Calculated properties

r2SCAN+rVV10 run on free-standing α-Al₂O₃(101̄0) slab (corundum, R3̄c) with 8 cation layers, 2×1 surface cell of 123 Å² with 1 Y on Al sites in the outermost cation layer, unterminated, Miller indices referred to a 4.8 × 4.8 × 13.0 Å cell (remark: not checked against measurements) finished: mean change on doping in the bond vectors of cation layer 1 (counted from the face near the dopants) = 0.14 Å, mean change on doping in the bond vectors of cation layer 2 (counted from the face near the dopants) = 0.06 Å, mean change on doping in the bond vectors of cation layer 3 (counted from the face near the dopants) = 0.04 Å, mean change on doping in the bond vectors of cation layer 4 (counted from the face near the dopants) = 0.02 Å, mean change on doping in the bond vectors of cation layer 5 (counted from the face near the dopants) = 0.01 Å, mean change on doping in the bond vectors of cation layer 6 (counted from the face near the dopants) = 0.01 Å
r2SCAN+rVV10 run on a free-standing (101) film of 6 cation layers cut from tetragonal (P42/nmc) HfO2, indexed on a 3.6 × 3.6 × 5.2 Å cell, bare, doped with 2 Lu for Hf and 1 O vacancy per 45 Å² cell, dopants in the second cation layer (remark: not checked against measurements; the doped film is only metastable) finished: mean change on doping in the bond vectors of cation layer 1 (counted from the face near the dopants) = 0.51 Å, mean change on doping in the bond vectors of cation layer 2 (counted from the face near the dopants) = 0.30 Å, mean change on doping in the bond vectors of cation layer 3 (counted from the face near the dopants) = 0.09 Å, mean change on doping in the bond vectors of cation layer 4 (counted from the face near the dopants) = 0.04 Å, mean change on doping in the bond vectors of cation layer 5 (counted from the face near the dopants) = 0.02 Å, mean change on doping in the bond vectors of cation layer 6 (counted from the face near the dopants) = 0.01 Å
r2SCAN+rVV10 run on unsupported (100) nanosheet of 7 cation layers taken from cubic rock-salt MgO (Fm-3m), 1 Ba (on Mg) per 79 Å² 3×3 cell, clean faces, dopants at the film centre (remark: not checked against measurements) finished: mean change on doping in the bond vectors of cation layer 1 (counted from the surface, mean of both faces) = 0.01 Å, mean change on doping in the bond vectors of cation layer 2 (counted from the surface, mean of both faces) = 0.03 Å, mean change on doping in the bond vectors of cation layer 3 (counted from the surface, mean of both faces) = 0.07 Å, mean change on doping in the bond vectors of cation layer 4 (counted from the surface, mean of both faces) = 0.13 Å
r2SCAN+rVV10 run on (0001) slab in vacuum with 7 cation layers cleaved from bulk wurtzite GaN (space group P6_3mc), 2×2 slab, 3 OH⁻ on the positive face and 3 H⁺ on the negative face, 1 Al on the Ga sublattice per 35 Å² cell, in the outermost cation layer next to the H⁺-covered face (remark: not checked against measurements) finished: mean change on doping in the bond vectors of cation layer 1 (counted from the polarization's positive face) = 0.00 Å, mean change on doping in the bond vectors of cation layer 2 (counted from the polarization's positive face) = 0.00 Å, mean change on doping in the bond vectors of cation layer 3 (counted from the polarization's positive face) = 0.00 Å, mean change on doping in the bond vectors of cation layer 4 (counted from the polarization's positive face) = 0.00 Å, mean change on doping in the bond vectors of cation layer 5 (counted from the polarization's positive face) = 0.00 Å, mean change on doping in the bond vectors of cation layer 6 (counted from the polarization's positive face) = 0.01 Å
r2SCAN+rVV10 run on free-standing α-Al₂O₃(0001) slab (corundum, R3̄c) with 7 cation layers, clean 2×2 slab cell, 1 In replacing Al per 78 Å² cell, dopants one cation layer below the surface, indices w.r.t. the 4.8 × 4.8 × 13.0 Å cell (remark: not checked against measurements) finished: mean change on doping in the bond vectors of cation layer 1 (counted from the face near the dopants) = 0.08 Å, mean change on doping in the bond vectors of cation layer 2 (counted from the face near the dopants) = 0.06 Å, mean change on doping in the bond vectors of cation layer 3 (counted from the face near the dopants) = 0.02 Å, mean change on doping in the bond vectors of cation layer 4 (counted from the face near the dopants) = 0.01 Å, mean change on doping in the bond vectors of cation layer 5 (counted from the face near the dopants) = 0.00 Å, mean change on doping in the bond vectors of cation layer 6 (counted from the face near the dopants) = 0.00 Å
r2SCAN+rVV10 run on free-standing ZrO₂ slab (parent phase: monoclinic P21/c, orientation: (1̄11), cation layers: 6), adsorbate-free, 1 Ba substituted for Zr and 1 O removed per 44 Å² cell, Ba one cation layer below the outermost (remark: not checked against measurements) finished: mean change on doping in the bond vectors of cation layer 1 (counted from the face near the dopants) = 0.21 Å, mean change on doping in the bond vectors of cation layer 2 (counted from the face near the dopants) = 0.64 Å, mean change on doping in the bond vectors of cation layer 3 (counted from the face near the dopants) = 0.13 Å, mean change on doping in the bond vectors of cation layer 4 (counted from the face near the dopants) = 0.03 Å, mean change on doping in the bond vectors of cation layer 5 (counted from the face near the dopants) = 0.02 Å, mean change on doping in the bond vectors of cation layer 6 (counted from the face near the dopants) = 0.01 Å
r2SCAN+rVV10 run on unsupported 6-cation-layer (001) slab cleaved from ferroelectric o-HfO₂ (Pca21), P ∥ c, 1×2 supercell of area 52 Å², 2 OH⁻/H⁺ adsorbate pairs on the +/− polar faces, 2 Sm on Hf sites plus 1 V_O, dopants in the first cation layer at the − face (remark: not checked against measurements) finished: mean change on doping in the bond vectors of cation layer 1 (counted from the polarization's positive face) = 0.00 Å, mean change on doping in the bond vectors of cation layer 2 (counted from the polarization's positive face) = 0.01 Å, mean change on doping in the bond vectors of cation layer 3 (counted from the polarization's positive face) = 0.02 Å, mean change on doping in the bond vectors of cation layer 4 (counted from the polarization's positive face) = 0.07 Å, mean change on doping in the bond vectors of cation layer 5 (counted from the polarization's positive face) = 0.34 Å, mean change on doping in the bond vectors of cation layer 6 (counted from the polarization's positive face) = 0.54 Å
r2SCAN+rVV10 run on a free-standing (001) film of 6 cation layers cut from monoclinic (P21/c) HfO2, 2×1 cell, bare, doped with 2 Sc for Hf and 1 O vacancy per 53 Å² cell, dopants in the second cation layer (remark: not checked against measurements) finished: mean change on doping in the bond vectors of cation layer 1 (counted from the face near the dopants) = 0.26 Å, mean change on doping in the bond vectors of cation layer 2 (counted from the face near the dopants) = 0.31 Å, mean change on doping in the bond vectors of cation layer 3 (counted from the face near the dopants) = 0.07 Å, mean change on doping in the bond vectors of cation layer 4 (counted from the face near the dopants) = 0.03 Å, mean change on doping in the bond vectors of cation layer 5 (counted from the face near the dopants) = 0.02 Å, mean change on doping in the bond vectors of cation layer 6 (counted from the face near the dopants) = 0.01 Å